First-principles data

1. net reaction MoCl4(g) + 6SiH2I2(g) = MoSi2(s) + SiCl4(g) + 3SiI4(g) + 6H2(g): optB88-vdW//rev-vdW-DF2 (remark: this method missed its lab check, putting depositions too far uphill) E_elec(products) − E_elec(reactants) -3.85 eV, reaction free energy at 200 °C with each gas at 1 bar -4.65 eV, reaction free energy at 300 °C with each gas at 1 bar -4.78 eV, reaction free energy at 400 °C with each gas at 1 bar -4.92 eV
2. a-InGaO (In:Ga = 1:2), Ga atom (neighbours O at 1.89, 1.95, 1.98, 2.03 and 2.05 Å; nearest metal Ga at 3.02 Å; 1.79 Å from the defect) at an O vacancy (charge +1; the missing O was bonded to 1 In and 3 Ga; nearest metals Ga at 1.8 Å, Ga at 1.8 Å, Ga at 2.3 Å, In at 2.8 Å and Ga at 3.1 Å): HSE06 on r²SCAN geometries (remark: not checked against measurements; a learned potential made the glass; this method's Ga and In couplings were 30 to 70% too small in two measured radicals; the isotropic part lacks core polarization; this form is never the stable one in HSE06) a_iso for ⁶⁹Ga 344 MHz, ⁶⁹Ga principal hyperfine coupling (smallest in magnitude) 325 MHz, ⁶⁹Ga hyperfine tensor eigenvalue of second-largest magnitude 325 MHz, ⁶⁹Ga hyperfine tensor eigenvalue of greatest magnitude 381 MHz
3. H interstitial near the amorphous Al2O3/amorphous InGa3Zn2O8 interface, amorphous InGa3Zn2O8 layer, 0.6 Å away from interface 1, bonded to 1 oxygen when the charge is +1 and to 1 zinc when it is -1: TASK (remark: one site in one model; a metastable level in HSE06; the glass itself may hold the carrier; the same calculation in HSE06 missed its lab check) (0/-1) charge transition level above the a-InGa3Zn2O8 VBM 0.66 eV
4. amorphous InGaZnO4 (a-InGaZnO4), O atom (bonded to 2 In and 1 Zn; to 2 In and 1 Ga without the defect; 1.48 Å from the defect) at interstitial H (charge +1; as a hydroxyl; nearest metals Ga at 2.3 Å, Zn at 2.6 Å, In at 2.8 Å, In at 2.9 Å and In at 3.0 Å): HSE06 on r²SCAN geometries (remark: such values missed their lab check; a learned potential made the glass; includes a lasting rearrangement of the glass) ¹⁷O QCC (C_Q) 4.29 MHz